r²SCAN-D4/SMD//B3LYP-D4 with 12 explicit outer waters gives the aqueous equilibrium [Co(C2H3N3)(H2O)5]³⁺ ⇌ [Co(C2H3N3)(OH)(H2O)4]²⁺ + H⁺ (ligand, in any protonation state: 1,2,4-triazole) (remark: the same calculation in ωB97M-V/SMD missed its lab check; the method's mean absolute error on like measurements is 2.6 log units) an acid ionization constant (pK_a) at 25 °C of 1.4.
ωB97M-V/SMD//B3LYP-D4 with no outer waters and a literature proton hydration energy predicts that the acid dissociation [CrO2F(OH)] ⇌ [CrO3F]⁻ + H⁺ in water (remark: this method missed its lab check; the method's mean absolute error on like measurements is 4.1 log units) has an acid ionization constant (pK_a) at 25 °C of -8.7 and a ΔrG⦵(25 °C) of -49.9 kJ mol⁻¹.
r²SCAN-D4/SMD//B3LYP-D4 with 12 explicit outer waters predicts that the aqueous equilibrium [Cu(SO4)(H2O)2]⁻ ⇌ [Cu(SO4)(OH)]²⁻ + H2O + H⁺ (ligand, in any protonation state: sulfate) (remark: the same calculation in ωB97M-V/SMD missed its lab check; the method's mean absolute error on like measurements is 2.6 log units) has an acid ionization constant (pK_a) at 25 °C of 7.4.
r²SCAN-D4/SMD//B3LYP-D4 with no outer waters and a literature proton hydration energy gives the acid dissociation [WO2(C2H4NO2)(OH)(H2O)] ⇌ [WO2(C2H4NO2)(OH)2]⁻ + H⁺ in water (ligand, in any protonation state: glycinate) (remark: the same calculation in ωB97M-V/SMD missed its lab check; the method's mean absolute error on like measurements is 4.0 log units) an acid ionization constant (pK_a) at 25 °C of 1.6.
PBE0-D3(BJ)/SMD//B3LYP-D4 with no outer waters and a literature proton hydration energy gives the dissociation of [Si(C4H4O6)(OH)3]⁻ into [Si(C4H3O6)(OH)3]²⁻ and H⁺ in water (ligand, in any protonation state: L-tartrate) (remark: the same calculation in ωB97M-V/SMD missed its lab check; the method's mean absolute error on like measurements is 4.1 log units) an acid ionization constant (pK_a) at 25 °C of 5.4.
ωB97M-V/SMD//B3LYP-D4 with 12 explicit outer waters gives the proton dissociation step [Ga(C3H4N2)(H2O)5]^3+ <=> [Ga(C3H4N2)(OH)(H2O)4]^2+ + H^+ in water (ligand, in any protonation state: imidazole) (remark: this method missed its lab check; the method's mean absolute error on like measurements is 1.6 log units) an acid ionization constant (pK_a) at 25 °C of 2.1 and a ΔrG⦵(25 °C) of 12.2 kJ mol⁻¹.
r²SCAN-D4/SMD//B3LYP-D4 with 12 explicit outer waters predicts that the acid dissociation equilibrium C2H5NO2 ⇌ H⁺ + C2H4NO2⁻ in aqueous solution (ligand, in any protonation state: acetohydroxamate) (remark: the method's mean absolute error on like measurements is 2.0 log units) has an acid ionization constant (pK_a) at 25 °C of 4.7.
LC-ωPBE-D3(BJ)/SMD//B3LYP-D4 with no outer waters and a literature proton hydration energy predicts that the formation of neutral [ZnCl(OH)(H2O)2] from [ZnCl(H2O)5]⁺ in aqueous solution with release of H⁺ and 2 H2O (remark: the same calculation in ωB97M-V/SMD missed its lab check; the method's mean absolute error on like measurements is 4.1 log units) has an acid ionization constant (pK_a) at 25 °C of 5.6.
PBE0-D3(BJ)/SMD//B3LYP-D4 with no outer waters and a literature proton hydration energy predicts that the reaction [Ce(NO3)(H2O)8]²⁺ ⇌ [Ce(NO3)(OH)(H2O)6]⁺ + H2O + H⁺ in aqueous solution (ligand, in any protonation state: nitrate) (remark: the same calculation in ωB97M-V/SMD missed its lab check; the method's mean absolute error on like measurements is 4.1 log units) has an acid ionization constant (pK_a) at 25 °C of 6.1.
LC-ωPBE-D3(BJ)/SMD//B3LYP-D4 with no outer waters and a literature proton hydration energy gives the aqueous equilibrium [Ru(C3H4N2)(H2O)5]³⁺ ⇌ [Ru(C3H4N2)(OH)(H2O)4]²⁺ + H⁺ (ligand, in any protonation state: pyrazole) (remark: the same calculation in ωB97M-V/SMD missed its lab check; the method's mean absolute error on like measurements is 4.1 log units) an acid ionization constant (pK_a) at 25 °C of -2.8.
ωB97M-V/SMD//B3LYP-D4 with 12 explicit outer waters plus a DLPNO-CCSD(T) correction found without them gives the reaction [VO2Cl2]⁻ + H2O ⇌ [VO2Cl2(OH)]²⁻ + H⁺ in aqueous solution (remark: the same calculation in ωB97M-V/SMD missed its lab check; the method's mean absolute error on like measurements is 1.9 log units; a large T1 diagnostic) an acid ionization constant (pK_a) at 25 °C of 7.5.
LC-ωPBE-D3(BJ)/SMD//B3LYP-D4 with no outer waters and a literature proton hydration energy predicts that the proton dissociation step [Cr(NH3)4(H2O)2]^3+ <=> [Cr(NH3)4(OH)(H2O)]^2+ + H^+ in water (remark: the same calculation in ωB97M-V/SMD missed its lab check; the method's mean absolute error on like measurements is 4.1 log units) has an acid ionization constant (pK_a) at 25 °C of 2.0.
PBE0-D3(BJ)/SMD//B3LYP-D4 with 12 explicit outer waters gives the aqueous equilibrium [ZrF3(OH)(H2O)4] ⇌ [ZrF3(OH)2(H2O)]⁻ + 2 H2O + H⁺ (remark: the same calculation in ωB97M-V/SMD missed its lab check; the method's mean absolute error on like measurements is 2.2 log units) an acid ionization constant (pK_a) at 25 °C of -0.4.
ωB97M-V/SMD//B3LYP-D4 with 12 explicit outer waters gives the acid dissociation [VO(OH)2(H2O)2] ⇌ [VO(OH)3(H2O)]⁻ + H⁺ in water (remark: this method missed its lab check; the method's mean absolute error on like measurements is 1.6 log units) an acid ionization constant (pK_a) at 25 °C of 6.9 and a ΔrG⦵(25 °C) of 39.5 kJ mol⁻¹.
ωB97M-V/SMD//B3LYP-D4 with 12 explicit outer waters predicts that the acid dissociation [AuCl3(H2O)] ⇌ [AuCl3(OH)]⁻ + H⁺ in water (remark: this method missed its lab check; the method's mean absolute error on like measurements is 1.6 log units) has an acid ionization constant (pK_a) at 25 °C of 0.3 and a ΔrG⦵(25 °C) of 1.6 kJ mol⁻¹.
r²SCAN-D4/SMD//B3LYP-D4 with no outer waters and a literature proton hydration energy predicts that the dissociation of [Ir(OH)5(H2O)]⁻ into [Ir(OH)6]²⁻ and H⁺ in water (remark: the same calculation in ωB97M-V/SMD missed its lab check; the method's mean absolute error on like measurements is 4.0 log units) has an acid ionization constant (pK_a) at 25 °C of 11.7.